Crystal; Symmetry; Method; Result
AgAu14Ge; Amm2; r²SCAN; "average Bader volume of Ag 15.4 Å3; average Bader volume of Au 17.9 Å3; average Bader volume of Ge 15.3 Å3"
Ba4Pt2CuZn; P-6m2; r2SCAN+rVV10; "single-crystal elastic constant C11 53.2 GPa; single-crystal elastic constant C12 27.3 GPa; single-crystal elastic constant C13 8.5 GPa; single-crystal elastic constant C33 26.9 GPa; single-crystal elastic constant C44 2.2 GPa"
YMoN2; Pnma; r²SCAN; "single-crystal elastic constant C44 154 GPa; single-crystal elastic constant C55 108 GPa; single-crystal elastic constant C66 137 GPa"
LaMg4In15; P4/mmm; r²SCAN; "indium 5p occupation number per atom 2.1; occupied In 5p band center relative to the Fermi level -3.29 eV"
BaFeCr2O8; C2/m; r2SCAN+U; "oxygen 2p occupation number per atom 4.8; occupied O 2p band center relative to the valence band maximum -4.25 eV"
C10H4Cl8N2Zn; P4_2nm; r2SCAN+rVV10; "hydrogen 1s occupation number per atom 0.7; occupied H 1s band center relative to the valence band maximum -5.80 eV; chlorine 3p occupation number per atom 5.2; occupied Cl 3p band center relative to the valence band maximum -2.29 eV"
TlMgSbTe3; P21/m; r2SCAN+rVV10; ΔEf -0.47 eV/atom
cadmium sulfite-II; -; r2SCAN with spin–orbit coupling; "valence-band spin splitting 0.00 meV; valence-band spin-splitting coefficient α 0.00 eV Å; spin splitting of the conduction band 0.00 meV; conduction band spin splitting parameter αc 0.00 eV Å"
Li2Pb3PuS6; C2/m; r²SCAN; me* 13.00 m0
Ti2NiIr2CuGa2; P-4m2; r²SCAN; ΔEf -0.63 eV/atom
Ca2Ga6Al; P-3m1; r²SCAN; cell volume per atom 19.5 Å^3/atom
MgFe2I8; C2/m; r2SCAN+U+rVV10; "average Bader volume of Mg 6.6 Å3; average Bader volume of Fe 14.1 Å3; average Bader volume of I 48.4 Å3"